[r2SCAN+rVV10] H-terminated Ge(110) (one H per surface Ge atom), etch step (*Ge)(*GeH)2Ge(OH) + H2O(g) → (*GeH)2Ge(OH)2 + *GeH (H2O breaking the Ge-Ge back bond), 1.36 nm² surface cell: change in the cell's outward dipole (with the products adsorbed, from the surface before the step) = 0.07 e Å
[r2SCAN+rVV10] Si0.5Ge0.5(100)-(2×1), with one H on each dimer atom, etch step (*Ge)2(*SiH)Ge• + COF2(g) → (*Ge)2(*SiH)GeF + COF(g) (the dangling bond taking F from COF2), 1.22 nm² cell (remark: one random arrangement of the alloy): change in the cell's outward dipole (at the transition state, from the surface before the step) = -0.20 e Å, Hirshfeld charge of the reacting Ge atom (at the transition state) = 0.11 e, Hirshfeld charge of the reacting C atom (at the transition state) = 0.22 e, Hirshfeld charge of the reacting F atom (at the transition state) = -0.11 e, change in the cell's outward dipole (after the step, with any gaseous product gone, from the surface before the step) = -0.21 e Å
[r2SCAN+rVV10] amorphous SiO2 with a free OH density of 1.4 nm⁻², etch step (*O)SiF3 + HF(g) + HF(g) → *OH + HF(g) + SiF4(g) (HF breaking the last Si-O back bond, with a second HF as the proton's relay; once the site has reacted with 2 HF), Si center with bond distances of 1.56, 1.57 and 1.58 Å to F and 1.59 Å to O before reaction, 1.59 Å bond cleaved, 1.45 nm² simulation cell (remark: one patch of a glass that a learned potential made; one site of one small amorphous model; the surface is metastable, as it has a lower form): change in the cell's outward dipole (after the step, with any gaseous product gone, from the surface before the step) = 0.41 e Å